ZrN [Fm-3m], [210] tensile deformation with full transverse and shear relaxation by r²SCAN (remark: this method missed its lab check) => ideal tensile strength (first peak of the true stress) 32.1 GPa, ratio of the ideal strength to the Young's modulus 0.081
SiH3(NMe2) adsorbed on Cu(100), with half a layer of Cl in fourfold hollows (c(2×2)), undissociated, 0.99 molecules/nm² by r²SCAN+rVV10 (remark: not checked against measurements) => adsorption energy (negative if bound) -0.38 eV
isolated Al_ad on W(110) (biaxial tension, ε = 3%) by transition-state theory on r²SCAN+rVV10 (remark: not checked against measurements) => rate per path of hopping in the easiest direction (25 °C) 150 s⁻¹, rate per path of hopping in the easiest direction (100 °C) 19000 s⁻¹, rate per path of hopping in the easiest direction (250 °C) 4.9e+06 s⁻¹, rate per path of hopping in the easiest direction (400 °C) 1.1e+08 s⁻¹
TaCl5 adsorbed on GaN(0001) with OH on 3/4 of the top Ga atoms and H2O on the remaining 1/4, undissociated, 0.95 molecules/nm² by RPBE-D3//r²SCAN+rVV10 (remark: not checked against measurements; the slab has an unscreened polarization field; the surface is metastable, as it has a lower form; a bond of the surface opens) => adsorption energy (negative if bound) -1.33 eV
Mo2C [Pbcn], interstitial Pt by RPBE on r²SCAN geometries (remark: not checked against measurements; a lower, disordered structure isn't counted) => solution energy (against bulk Pt) 5.41 eV
amorphous In-Ga oxide (In:Ga = 1:1), O atom (bonded to 2 In and 2 Ga at 1.92 to 2.39 Å), defect-free, quenched sample 8 by r²SCAN with semicore states (remark: such values missed their lab check; a learned potential made the glass) => quadrupole coupling C_Q of ¹⁷O 2.82 MHz
a free-standing (001) film of 6 cation layers cut from polar orthorhombic (Pca21) ZrO2, polar axis c, 1×2 cell, with 2 × (OH⁻ added on the positive face and H⁺ added on the negative face), doped with 1 Y for Zr and 1 interstitial H per 53 Å² cell, dopants in the outermost cation layer at the polarization's negative face by r²SCAN+rVV10 (remark: not checked against measurements) => mean effective coordination number of Y 5.3, mean bond length of Y 2.256 Å, mean Bader charge of Y 2.25 e, shortest distance from Y to H 3.02 Å, mean change in the bond vectors far from the dopants 0.01 Å
Si(110), with one H on each top Si atom, etch step (*Si)(*SiH)2SiI + I2(g) → (*SiH)2SiI2 + *SiI (I2 breaking the Si-Si back bond), 1.25 nm² cell by r²SCAN+rVV10 (remark: not checked against measurements) => reaction energy (from the separated reactants to the product, at the best site found) 0.16 eV
OH-terminated amorphous SiO2 (4.1 OH nm⁻²), band of the Si-O stretch of OH bonded to Si (mixed with the bend of OH bonded to Si; motion of the slab's own bonds; the higher in wavenumber of 2 such; one mode per cell) at the reacting site after the step O-H* + SiMe3(OMe) → O-SiMe2(OMe)* + CH4, cell area 1.5 nm² by GGA-PBEsol (remark: not checked against measurements; one small patch, and a learned potential made the glass; the product may have lower forms) => infrared intensity (per cell, field normal to the surface) 89 km/mol
gaseous PH2(NiPr2), name: (diisopropylamino)phosphine by r²SCAN-D4//ωB97X-D3(BJ) (remark: not checked against measurements) => vertical ionization energy 7.85 eV
RuAl [Pm-3m], Re diffusion by exchange with a vacancy, substitutional on the Al site, paired with an Al vacancy, chemical potentials limited by the elemental phases or spontaneous vacancy formation, competing compounds neglected by PBEsol on r²SCAN geometries (remark: the same calculation in r2SCAN missed its lab check; the vacancy wasn't relaxed in its final electronic state; diffusion in real samples may be far faster) => activation energy of diffusion with equilibrium vacancies (Ru-rich) 7.12 eV, activation energy of diffusion with equilibrium vacancies (Al-rich) 8.37 eV
a-InZnO (In:Zn = 1:5), Zn atom (bonded to 4 O at 1.95 to 2.05 Å), quenched structure 6, no defects by LAK on r²SCAN geometries (remark: such values missed their lab check; a learned potential made the glass) => quadrupole coupling C_Q of ⁶⁷Zn 15.8 MHz